crystal  symmetry  case  theory  remark  result
monoclinic zirconium(IV) oxide  -  As(O) center, O sublattice position coordinated by 3 Zr atoms, mean separation 2.09 Å, total spin magnetization 1 μB (charge state 0), 0 μB (charge state -1)  HSE06  it has rearranged away from the named sites; one charge is never the lowest (negative U); such barriers missed their lab check, and real ones can be far lower  Eb,n (classical, CC diagram, q = 0 before capture) 0.28 eV; Marcus activation energy for electron capture by the defect in charge state 0 0.28 eV
beta-gallium sesquioxide  C2/m, no. 12  Se(O) center, O sublattice position coordinated by 4 Ga atoms, mean separation 2.01 Å, total spin magnetization 0 μB (charge state +6), 1 μB (charge state +5)  DD-r2SCAN  it has rearranged away from the named sites; one charge is never the lowest (negative U); an unsure charge correction; from an extrapolated curve; such barriers missed their lab check, and real ones can be far lower  Eb,n (classical, CC diagram, q = +6 before capture) 0.38 eV; Marcus activation energy for electron capture by the defect in charge state +6 0.17 eV
monoclinic hafnium(IV) oxide  -  Al(Hf)–Vac(O) pair, 3-fold Hf-coordinated O site, mean distance 2.08 Å, total magnetic moment 1 μB for q = +2 and 0 μB for q = +1, metastable configuration for q = +1  r2SCAN  one charge would lose its carrier to a band; the host also self-traps holes; from an extrapolated curve; such barriers missed their lab check, and real ones can be far lower  ΔEb for hole capture, q = +1 (classical, from potential energy curves along the configuration coordinate) 0.31 eV; Marcus barrier for hole capture in charge state +1 0.32 eV